Simulation summary

tetragonal ordered HfSb0.25As0.75Bi (I4mm) by optB88-vdW (remark: doubtful: the cell and its end members may not have kept one structure) => energy of mixing from HfAsBi and HfSbBi in the P4/nmm structure 19.65 meV/atom